First-principles data

According to r2SCAN, Fe2Mg3Y4 [P2/m] has a magnetic moment at the Fe site of 2.25 Bohr magnetons.